threefold-coordinated Si with two Si and one O neighbours and a dangling bond, near the SiO2/Si(001) interface (model 3), 0.7 Å into the Si from interface 2, total charge -1, reaction: Si-H + H in a bond of the channel → bare Si + H2 by HISS (remark: one path at one site in one model; the bonds that change differ from those named; the products have a lower arrangement; the same calculation in HSE06 missed its lab check) -> energy of the final state relative to the neutral dangling bond alone, H2 in the gas and an electron at the conduction edge of Si 0.93 eV